First-principles data

Within SCAN+rVV10, a CoAsTe(001) slab in P2_13 (d_slab = 5.9 Å) is found to have an IP of 5.00 eV. The (010) surface of InGa3P2As2 in Cm (6.0 Å film) was studied in r2SCAN, where its IP equals 5.40 eV. A two-dimensional (2D) nanosheet of Tl5InS4 in C2/m (N = 2 layers) was studied in LDA, where its IP equals 4.83 eV. A sheet of WMo4S4Se6 was studied in HSE06 (remark: doubtful), where its IP equals 6.05 eV. Within HISS, a HgZn3S4(11-20) slab in P3m1 (d_slab = 9.6 Å) is found to have an IP of 6.81 eV. Te incorporated on the S sublattice (Te_S) in a sheet of InGeS3 (doped with 4.17% tellurium) was studied in HISS (remark: doubtful), where its IP equals 7.11 eV. a lanthanum yttrium oxide(0001) slab in R-3 (d_slab = 10.2 Å) was studied in PBEsol, where its IP equals 2.74 eV. a MgCd2SSe2(100) slab in Cmc2_1 (d_slab = 12.6 Å) was studied in PBEsol, where its IP equals 6.20 eV. A two-dimensional (2D) nanosheet of CaPb2O2Cl2 was studied in HSEsol, where its IP equals 6.90 eV. The (100) surface of La2TaN3O in Immm (5.9 Å film) was studied in r2SCAN, where its IP equals 2.82 eV. a K4H3F(100) slab in I4/mmm (d_slab = 13.7 Å) was studied in PBEsol, where its IP equals 3.76 eV. Within r2SCAN, a two-dimensional (2D) nanosheet of arsenic telluride is found to have an IP of 5.02 eV. a Pb3Se2Te(110) slab in P2/m (d_slab = 3.8 Å) was studied in LDA, where its IP equals 4.26 eV. a Ga2Al2NP3(11-20) slab in P3m1 (d_slab = 3.7 Å) was studied in PBEsol, where its IP equals 5.87 eV. Within EV93, a MgCd4S5(11-20) slab in R3m (d_slab = 4.1 Å) is found to have an IP of 5.76 eV. a FrScSe2(11-20) slab in P6_3/mmc (d_slab = 4.0 Å) was studied in N12-SX, where its IP equals 5.11 eV. a RaAg2SnS4(010) slab in I222 (d_slab = 10.8 Å) was studied in HSE06, where its IP equals 6.11 eV. Within HSE06, a WSi3C4(010) slab in Cm (d_slab = 6.2 Å) (remark: doubtful: this k-mesh is coarse for a metal) is found to have an IP of 4.60 eV. a Cd2HgZn2S5(010) slab in Cm (d_slab = 6.0 Å) was studied in HSEsol, where its IP equals 6.46 eV. Within r2SCAN+rVV10, a Si2GeSn(110) slab in Fmm2 (13.0 Å slab, dangling bonds saturated with H) is found to have an IP of 4.54 eV. A (11-20) surface slab of HfTe (approximately 7 Å thick) was studied in PBEsol, where its IP equals 3.75 eV. Within r2SCAN+D3(BJ)-ATM, a MgCdSeTe(11-20) slab in R3m (d_slab = 8.8 Å) is found to have an IP of 5.91 eV. Rh incorporated on the Pt sublattice (Rh_Pt) (site 3 of 3) in a sheet of VPt3S2Se6 (doped with 16.7% rhodium) was studied in HISS, where its IP equals 6.16 eV. Within mTASK, the (001) surface of rock-salt KBr in Fm-3m (16.4 Å film) is found to have an IP of 6.32 eV. Experimentally, KBr (Fm-3m) has an ionisation energy of 8.37 eV (photoelectric threshold). Within rMS-RPBEl, an InGa4As2Sb3(11-20) slab in R3m (d_slab = 8.5 Å) is found to have an IP of 4.64 eV. The (11-20) surface of LaAuO in R-3m (8.1 Å film) was studied in r2SCAN, where its IP equals 3.79 eV. Within PBEsol, a RbTlAu2I4(001) slab in I222 (d_slab = 4.3 Å) is found to have an IP of 5.89 eV. Within HISS+SOC, the (100) surface of Hg2Zn3S5 in Imm2 (3.9 Å film) is found to have an IP of 6.88 eV. Within r2SCAN, the (11-20) surface of CsReF6 in R-3 (4.0 Å film) is found to have an IP of 5.98 eV. a calcium nitride fluoride(001) slab in Fd-3m (d_slab = 4.9 Å) was studied in PBEsol, where its IP equals 2.83 eV. an orthorhombic bismuth trifluoride(100) slab (d_slab = 13.0 Å) was studied in r2SCAN, where its IP equals 7.61 eV. Within rSCAN, a Na3H2I(100) slab in Immm (d_slab = 8.6 Å) is found to have an IP of 5.15 eV.